Simulation summary

With OFR2, we obtain for a neutral Sn-on-Pd antisite in Pd4Zn2GaSn (space group P4/mmm) (32-atom cell) an average DOS within approximately ±0.4 eV of the Fermi level of 0.345 states/eV per atom.
With N12, we obtain for arsenic on the nickel site in PdNiGe (space group P4/nmm) (1 in 8) an average DOS within approximately ±0.4 eV of the Fermi level of 0.446 states/eV per atom.
Calculations on silicon on the germanium site (next to 4 Ge and 4 Sn) in ordered Sn$_{0.6}$Ge$_{0.4}$ (space group Cm) (8.33% Si) with HSE06 yield an average DOS within approximately ±0.4 eV of the Fermi level of 0.376 states/eV per atom.
With r2SCAN, we obtain for nickel on the rhodium site in IrRhIn$_2$ (space group P4/mmm) (1 in 8) an average DOS within approximately ±0.4 eV of the Fermi level of 0.424 states/eV per atom.
Calculations on Mg$_2$RhAu (space group P4/mmm) with PBEsol yield an average DOS within approximately ±0.4 eV of the Fermi level of 0.289 states/eV per atom.
With r2SCAN+SOC, we obtain for silver on the niobium site (7-fold site) in Nb$_5$Se$_4$ (space group I4/m) (1 in 15) an average DOS within approximately ±0.4 eV of the Fermi level of 0.456 states/eV per atom.
With rVV10, we obtain for the neutral sulfur vacancy (site 1 of 7) in W$_3$VS$_7$Se (space group Pm) (24-atom cell) an average DOS within approximately ±0.4 eV of the Fermi level of 0.300 states/eV per atom, a near-E$_F$ spin polarization of -6.68 %, a total spin moment per cell of 1.01 Bohr magnetons and a largest local magnetic moment (spin contribution) of 0.501 Bohr magnetons.
Calculations on a neutral Zr-on-Pb antisite in Zr5Pb3Se (space group P63/mcm) (36-atom cell) with SOGGA yield an average DOS within approximately ±0.4 eV of the Fermi level of 0.608 states/eV per atom.
Calculations on gallium on the silicon site (site 2 of 5) in ordered SnSi$_{2.5}$Ge$_{0.5}$C$_3$ (space group Cm) (10% Ga) with HSE06 yield an average DOS within approximately ±0.4 eV of the Fermi level of 0.033 states/eV per atom.
With HSE06, we obtain for Sr$_3$Au$_2$ (space group R$\bar{3}$) an average DOS within approximately ±0.4 eV of the Fermi level of 0.564 states/eV per atom.
Calculations on CuCoCr$_4$S$_8$ (space group F$\bar{4}$3m) with HSE06 yield an average DOS within approximately ±0.4 eV of the Fermi level of 0.197 states/eV per atom, a near-E$_F$ spin polarization of 83.14 % and a largest local magnetic moment (spin contribution) of 2.988 Bohr magnetons.
With HSE06, we obtain for SrPt$_3$ (space group R$\bar{3}$m) an average DOS within approximately ±0.4 eV of the Fermi level of 0.447 states/eV per atom.
With r2SCAN-L, we obtain for PtCu3 (space group Pm-3m) an average DOS within approximately ±0.4 eV of the Fermi level of 0.486 states/eV per atom.
With HSE06, we obtain for neutral rhodium on the nickel site (next to 4 Nb, 2 Ni and 6 Rh) in Nb$_2$Rh$_3$Ni$_3$ (space group Pmmm) (32-atom cell) an average DOS within approximately ±0.4 eV of the Fermi level of 0.438 states/eV per atom.
Calculations on ruthenium diboride (space group Pmmn) with rev-vdW-DF2 yield an average DOS within approximately ±0.4 eV of the Fermi level of 0.255 states/eV per atom.
With PBEsol, we obtain for MnFeSi (space group P-62m) an average DOS within approximately ±0.4 eV of the Fermi level of 0.806 states/eV per atom, a near-E$_F$ spin polarization of 25.37 % and a largest local magnetic moment (spin contribution) of 2.623 Bohr magnetons.
Calculations on niobium on the cobalt site in CoPt$_3$ (space group Pm$\bar{3}$m) (25% Nb) with PBEsol yield an average DOS within approximately ±0.4 eV of the Fermi level of 1.252 states/eV per atom, a near-E$_F$ spin polarization of -44.46 %, a total spin moment per cell of 8.901 Bohr magnetons and a largest local magnetic moment (spin contribution) of 2.038 Bohr magnetons.
Calculations on the neutral hafnium vacancy (site 1 of 3) in Hf$_5$Ti$_2$C$_7$ (space group C2/m) (42-atom cell) with PBEsol yield an average DOS within approximately ±0.4 eV of the Fermi level of 0.266 states/eV per atom.
With r2SCAN+SOC, we obtain for AgCuTl2Cl6 (space group I4/mmm) an average DOS within approximately ±0.4 eV of the Fermi level of 0.216 states/eV per atom.
With AM05, we obtain for tungsten on the hafnium site in Sc$_3$HfPd$_4$ (space group R$\bar{3}$m) (1 in 4) an average DOS within approximately ±0.4 eV of the Fermi level of 0.804 states/eV per atom.
Calculations on the neutral antimony vacancy (site 1 of 3) in Ca$_2$Pd$_3$AgSb$_4$ (space group P$\bar{4}$m2) (30-atom cell) with HSE06 yield an average DOS within approximately ±0.4 eV of the Fermi level of 0.355 states/eV per atom.
With N12, we obtain for zirconium on the hafnium site in HfTi$_4$NbN$_6$ (space group P4mm) (1 in 4) an average DOS within approximately ±0.4 eV of the Fermi level of 0.439 states/eV per atom.
Calculations on MnNiSTe (space group R3m) with optPBE-vdW yield an average DOS within approximately ±0.4 eV of the Fermi level of 0.571 states/eV per atom, a near-E$_F$ spin polarization of 30.97 % and a largest local magnetic moment (spin contribution) of 3.665 Bohr magnetons.
With r2SCAN, we obtain for MnFe$_2$Ni$_2$ (space group P4/mmm) an average DOS within approximately ±0.4 eV of the Fermi level of 0.622 states/eV per atom, a near-E$_F$ spin polarization of -51.50 % and a largest local magnetic moment (spin contribution) of 3.681 Bohr magnetons.